- a-InGaZnO<sub>4</sub> cooled at a rate of 3 × 10¹² K/s, O atom (bonded to 1 Ga and 2 Zn; 3.32 Å from the defect) at an O vacancy (charge 0; the missing O was bonded to 2 In and 1 Ga; nearest metals Ga at 1.5 Å, In at 1.8 Å, In at 2.4 Å, Zn at 3.2 Å and Zn at 3.2 Å): HSE06 on r2SCAN geometries (remark: such values missed their lab check; a learned potential made the glass) quadrupole coupling C_Q of ¹⁷O 3.82 MHz
- step in which adsorbed N(CH<sub>3</sub>)<sub>2</sub> and adsorbed O react to give adsorbed CH<sub>3</sub>NCH<sub>2</sub> and adsorbed OH on Mo(110): rev-vdW-DF2 (remark: not checked against measurements) reaction energy (each species adsorbed separately) 0.32 eV
- Co(0001) surface with a full monolayer of hydrogen adsorbed at fcc sites, butanethiol adsorbed, lateral cell area: 0.84 nm²: r2SCAN+rVV10 (remark: not checked against measurements) molecular adsorption energy (negative if bound) -0.58 eV
- Si-terminated bare CoSi<sub>2</sub>(111) surface (outermost trilayer Si-Co-Si), C atom (bonded to H, 2 C and Mg; one of 3 alike) of intact adsorbed MgCp2, areal coverage of 0.91 per square nanometer: PBEsol ΔSCF on r2SCAN+rVV10 geometries (remark: its lab check passed, but had no case like this; partly dissociated, with a bond stretched by over 18%) core-level C 1s binding energy (from the Fermi level, calibrated to one measured line) 284.63 eV
- an isolated pair of neutral Fe and I atoms, lowest electronic state found, the interaction energy over the bare nuclei's repulsion: scalar-relativistic r2SCAN (remark: not checked against measurements) screening function (1.3 Å apart) 0.00284, screening function (1.4 Å apart) 0.00192, screening function (1.5 Å apart) 0.00126, screening function (1.6 Å apart) 0.000784, screening function (1.8 Å apart) 0.000181, screening function (2 Å apart) -0.000132
- amorphous SiO<sub>2</sub> surface bearing 4.1 OH groups per nm², reaction O-H* + MoO2Br2 → O-MoO2Br* + HBr at a full inhibitor layer of acetic acid (bound by AcOH + OH* → C2H3O2* + H2O; 3.4 per nm²), lateral cell area: 1.45 nm²: ωB97M-V//r2SCAN+rVV10 (remark: not checked against measurements; one patch of a glass that a learned potential made; the slab has a lower form) transition-state energy (relative to the separated reactants) 0.64 eV, activation barrier (from the adsorbed state) 1.60 eV, shift of the transition-state energy by the inhibitor (inhibited less uninhibited surface, each at its best site) 0.63 eV, reaction energy (from the separated reactants to the adsorbed products) -0.35 eV, reaction energy (from the separated reactants to the separated products) -0.06 eV
- NiO (100) surface, no adsorbates, reaction Ni* + TiCl4(g) → [1 Ti in Ni's place, with 2 Cl adsorbed]* + NiCl2(g) at a top Ni atom (originally bonded to 5 O), lateral cell area of 1.38 nm²: ωB97M-V//r2SCAN+rVV10 (remark: not checked against measurements) reaction energy of the conversion -0.97 eV
- Ba-doped, O-deficient tetragonal ZrO<sub>2</sub> (P42/nmc) with Ba on 6.25% of cation sites and compensating vacancies on 3.12% of O sites, epitaxially strained to the (111) plane of the polar phase at -2% biaxial strain, in its own lowest-energy orientation, single Zr<sub>30</sub>Ba<sub>2</sub>O<sub>62</sub> SQS: r2SCAN meta-GGA (remark: the same calculation in r2SCAN+rVV10 missed its lab check; the tetragonal cell is distorted, and is tetragonal only on average) mean static permittivity (at fixed strain) 31.2, static permittivity normal to the film (at fixed strain, with its fourfold axis at about 55° to the film's normal) 32.2, lowest principal static permittivity (at fixed strain) 23.1, middle principal static permittivity (at fixed strain) 33.6, highest principal static permittivity (at fixed strain) 36.9
- an isolated pair of neutral Nb and Ba atoms, lowest electronic state found, the interaction energy over the bare nuclei's repulsion: scalar-relativistic r2SCAN (remark: not checked against measurements) screening function (1.4 Å apart) 0.00226, screening function (1.5 Å apart) 0.00159, screening function (1.6 Å apart) 0.00110, screening function (1.8 Å apart) 0.000473, screening function (2 Å apart) 0.000161, screening function (2.2 Å apart) 1.6e-06
- amorphous HfO<sub>2</sub> surface bearing 6.7 OH groups per nm², reaction Mo(C6H6)2 → Mo(C6H6)* + C6H6, lateral cell area: 1.19 nm²: optB88-vdW//r2SCAN+rVV10 (remark: not checked against measurements; one patch of a glass that a learned potential made) desorption energy of the gaseous product 0.61 eV
- a-SiN:H with 20 at.% H (Si<sub>44</sub>N<sub>62</sub>H<sub>26</sub> model), reaction Si-N + H2 → Si-H + H-N of one molecule with one Si-N bond, at the bond with the most stable TS found: rev-vdW-DF2 on r2SCAN+rVV10 geometries (remark: barely checked against measurements; the glass is a bond-switching model; probably about 0.2 eV too low, to judge by coupled cluster on molecules; the attacked bond doesn't fully break) activation barrier (from the molecule's lowest state beside the bond) 1.19 eV
- Fe (single atom) / pristine free-standing graphene: HSE06+rVV10 on r2SCAN+rVV10 geometries (remark: the same calculation in r2SCAN+rVV10 missed its lab check) binding energy (at its deepest site, against the free atom, positive if bound) 0.14 eV, energy relative to the free atom (at the transition state for passing through) 8.25 eV
- gaseous AlPhCl, name: chloro(phenyl)aluminium: binary-encounter-Bethe (BEB) theory on Hartree-Fock orbitals with an ωB97M-V threshold (remark: not checked against measurements) total electron-impact ionization cross section at 8 eV 0.0795 Å², total electron-impact ionization cross section at 10 eV 0.549 Å², total electron-impact ionization cross section at 12 eV 1.53 Å², total electron-impact ionization cross section at 15 eV 3.66 Å², total electron-impact ionization cross section at 20 eV 7.74 Å², total electron-impact ionization cross section at 30 eV 13.4 Å²
- TaB<sub>2</sub> (tantalum diboride) in No. 191, diffusion of interstitial Co: r2SCAN meta-GGA (remark: not checked against measurements; the ideal crystal is unstable in this method) migration barrier (within the (001) plane) 3.06 eV, migration barrier (in all three dimensions) 3.25 eV, solution energy at the highest saddle (against bulk Co) 7.14 eV, energy of the true interstitial above the lowest form, where it takes a host atom's site 2.80 eV, migration barrier as a true interstitial, never resting on a host atom's site 0.26 eV
- gas-phase reaction SiMe(NH2)3 → Si(NH2)3 + Me: a collision-limit estimate on CCSD(T)//PBE0-D3(BJ) (remark: not checked against measurements) log10 of an upper bound on the high-pressure rate constant in s⁻¹ (200 °C) -24.7, log10 of an upper bound on the high-pressure rate constant in s⁻¹ (300 °C) -17.1, log10 of an upper bound on the high-pressure rate constant in s⁻¹ (400 °C) -11.8
- F atom loss from gaseous TiOF to form TiO: B2GP-PLYP-D3(BJ)//ωB97X-D3(BJ) (remark: not checked against measurements) bond dissociation energy at 0 K 5.79 eV
- gas-phase reaction Al(CH3CH(CH2)CH3)2(N(CH3)2) → AlH(CH3CH(CH2)CH3)(N(CH3)2) + CH3C(CH2)CH3: ωB97M(2)//PBE0-D3(BJ) (remark: the same calculation in ωB97M-V missed its lab check) reaction enthalpy at 298 K 103.4 kJ/mol
- In<sub>5</sub>Hf<sub>2</sub> in No. 127, after r2SCAN structural relaxation: r2SCAN with spin–orbit coupling + Boltzmann transport with a constant mean free path (remark: the same calculation in r2SCAN missed its lab check; so anisotropic that a polycrystal's value can lie far from the mean) ordinary weak-field Hall coefficient at 295 K (negative if electron-like) (field along a) 9.82 ×10⁻¹⁰ m³/C, ordinary weak-field Hall coefficient at 295 K (negative if electron-like) (field along c) 1.48 ×10⁻¹⁰ m³/C, ordinary weak-field Hall coefficient at 295 K (negative if electron-like) (averaged over directions) 7.04 ×10⁻¹⁰ m³/C
- short-circuited metal-insulator-metal stack (metal: Ta(110), insulator: wurtzite GaN(0001)), 8 cation planes thick, bcc Ta strained to fit the film, single domain, at the interface that the polarization points toward: r2SCAN+rVV10 (remark: not checked against measurements; an interface reacted; the film reconstructed here) areal density of contacts from the film's N to the electrode's Ta 29.7 per nm², shortest length of contacts from the film's N to the electrode's Ta 2.00 Å, mean length of contacts from the film's N to the electrode's Ta 2.17 Å, areal density of contacts from the film's Ga to the electrode's Ta 22.8 per nm², shortest length of contacts from the film's Ga to the electrode's Ta 2.71 Å, mean length of contacts from the film's Ga to the electrode's Ta 3.00 Å
- AlSc in No. 221, Cl trapped at a vacancy of Sc: r2SCAN+rVV10 on rescaled r2SCAN geometries (remark: not checked against measurements) log10 of the vacancies per host atom needed to trap half of the Cl (100 °C) -16.5, log10 of the vacancies per host atom needed to trap half of the Cl (400 °C) -9.8, log10 of the vacancies per host atom needed to trap half of the Cl (800 °C) -6.7
- anatase titanium(IV) oxide, Ga atom occupying a Ti lattice site, chemical potentials referenced to the elemental phases: r2SCAN with HSE06 band edges (remark: not checked against measurements) formation energy with Fermi level in mid gap 5.30 eV, most stable charge with Fermi level in mid gap -1 e
- CH<sub>3</sub>CH(CH<sub>2</sub>)CH<sub>3</sub> transfer from Al(CH<sub>3</sub>CH(CH<sub>2</sub>)CH<sub>3</sub>)3Cl* to the Al-terminated Al<sub>3</sub>Ti(110) surface to give Al(CH<sub>3</sub>CH(CH<sub>2</sub>)CH<sub>3</sub>)2Cl* and CH<sub>3</sub>CH(CH<sub>2</sub>)CH<sub>3</sub>*: RPBE//rev-vdW-DF2 (remark: this method puts whole depositions too far uphill) reaction energy (each species adsorbed separately) -0.23 eV
- bare (110) face of RuAl, C atom (in C14H17Ru; bonded to H and 2 C, and to Ru of the surface) of reacted Ru(EtCp)2 (split into C14H17Ru (on Al and Ru) and H (on Ru)), areal coverage of 1.00 per square nanometer: PBEsol ΔSCF on r2SCAN+rVV10 geometries (remark: its lab check passed, but had no case like this; other products may be lower) core-level C 1s binding energy (from the Fermi level, calibrated to one measured line) 283.96 eV
- bare amorphous Al2O3, reaction MoO2Cl2 → MoO2Cl* + Cl* at a full inhibitor layer of (dimethylamino)trimethylsilane (bound by SiMe3(NMe2) → SiC4H12N* + CH3*; 0.9 per nm²), 1.11 nm² cell, gas at 10 Pa: transition-state theory on rev-vdW-DF2//r2SCAN+rVV10 (remark: not checked against measurements; one patch of a glass that a learned potential made; the product can fall back, so it assumes a further step that takes 1 s; with estimated vibrations) log10 of the net rate per site in s⁻¹, ignoring competing reactions (250 °C) -5.9, log10 of the net rate per site in s⁻¹, ignoring competing reactions (400 °C) -7.9, log10 of the net rate per site in s⁻¹, ignoring competing reactions (550 °C) -9.2